Simulation summary

Compound & Symmetry & Case & Functional & Remark & Principal ¹⁴N hyperfine value (smallest in size) [MHz] & Principal ¹⁴N hyperfine value (middle in size) [MHz] & Principal ¹⁴N hyperfine value (largest in size) [MHz] & Core-polarization part of the isotropic ¹⁴N hyperfine coupling [MHz] \\
\hline
wurtzite AlN & P63mc & Ge on Al's site next to Hf on Al's site, charge +1, spin 1/2, about C1 symmetry, nucleus: N with 2 Al at 1.87 to 1.88 Å, 1 Ge at 1.94 Å and 1 Hf at 2.05 Å, 1.94 Å from the atom with the most spin & HSE06 & this charge is never the stable one & 29.6 & 30.0 & 46.1 & -4.75 \\
wurtzite ZnO & P6₃mc & complex formed by a nitrogen-for-oxygen substitution and a sulfur-for-oxygen substitution, charge 0, spin 1/2, about Cs symmetry, nucleus: N with 4 Zn at 1.97 to 1.98 Å, part of the defect and with the most spin & HSE06 & - & -9.51 & -9.68 & 85.9 & -32.9 \\